First-principles data

Q: What does rVV10 give for P incorporated on the Se sublattice (PSe) (site 2 of 8) in ordered PtSe1.6Te0.4 (P3m1) (1 of 32 replaced)?
A: The density of states within about 0.4 eV of the Fermi energy is 0.341 states/eV per atom.